crystal & symmetry & method & result & measured \\
\hline
Ag2 Al2 Sr1 & I4/mmm, #139 & WC & theoretical E$_{gap}$ 0.0 eV & - \\
Hg1 Li1 Mg1 Sb1 & F-43m, #216 & r²SCAN & theoretical min. direct gap 0.528 eV & - \\
thortveitite-type Y$_{2}$Si$_{2}$O$_{7}$ & - & PBEsol & lowest optical phonon frequency at Γ (imaginary shown as negative) 110.3 cm^-1; mean clamped-ion dielectric constant 3.284; polarization-averaged long-wavelength refractive index 1.812 & Y2Si2O7 (phase not stated): refractive index = 1.731 (at 589 nm, least principal value) \\
Al1 Ni1 Ru1 Sc1 & F-43m, #216 & PET-OMat-S (machine-learned potential) & arithmetic mean of the Voigt and Reuss shear moduli 72.74 GPa; modulus of elasticity (Hill average) 188.2 GPa; C$_{11}$ 242.9 GPa; C$_{12}$ 106.4 GPa; C$_{44}$ 75.91 GPa; Voigt-Reuss-Hill Poisson ratio ν$_{VRH}$ 0.293 & - \\